First-principles data

formula & space group & case & functional & remark & result & experimental value \\
\hline
Ag3Ga & No. 221 & zinc-for-gallium substitution (Zn_Ga), 1 of 8 replaced & DFT-PBEsol & - & energy of substitution -0.1 eV & - \\
Tl2SrPbI6 & C2/m & - & GLLB-SC & doubtful & reciprocal of the direction-averaged inverse hole effective mass 1.681 m_0 & - \\
L10 NiZn & - & - & PET-OMat-S (machine-learned potential) & - & formation energy -0.3 eV/atom & - \\
ordered Ga0.75Al0.25As0.5P0.5 & No. 1 & germanium-for-gallium substitution (Ge_Ga) (site 3 of 3), 1 of 12 replaced & DFT-PBEsol & - & theoretical largest E_g near the Fermi energy 1.047 eV; theoretical HOMO-LUMO gap 0.000 eV & - \\
(100) B3NP2 surface & No. 44 & 7.5-Å-thick slab & DFT (r2SCAN) & - & electron affinity (EA) 4.6 eV & - \\
(110) zinc-blende AlN surface & - & 10.8-Å-thick slab & HSE06@PBE & - & theoretical band-gap energy 3.9 eV & bulk AlN (zincblende, F-43m): band gap 5.34 eV \\
(001) HfO4Sn surface & No. 13 & 7.9-Å-thick slab & MACE-MPA-0 (machine-learned potential) & - & E_surf 1.2 J/m2 & - \\
BaCaHfSnO6 & I-4 & - & DFT-PBEsol & - & crystal density 7.040 g/cm³; avg. NN distance r_NN 2.172 Å; a-axis lattice constant 5.710 Å; c-axis lattice parameter 8.255 Å; average distance from Hf to its 6 nearest neighbors 2.075 Å; average distance from Sn to its 6 nearest neighbors 2.065 Å & - \\
ordered Cd0.5Hg0.5S0.5Te0.5 & No. 156 & neutral missing sulfur atom (V_S), 36-atom supercell & DFT-PBE & - & average displacement of first-nearest-neighbor atoms away from the defect site 0.726 Å; maximum host-atom displacement 0.762 Å & - \\
ordered Mg1.5Zn0.5Si0.5Ge0.5O4 & No. 156 & - & DFT-PBEsol & - & V/N 11 Å3/atom & - \\
ordered PbHf0.75Zr0.25S3 & No. 6 & - & PET-OMAD-S+D3(BJ) (machine-learned potential) & - & formation energy -1.3 eV/atom & - \\
(11-20) STi surface & No. 187 & 6.4-Å-thick slab & DFT (r2SCAN) & - & ionization potential 3.7 eV & - \\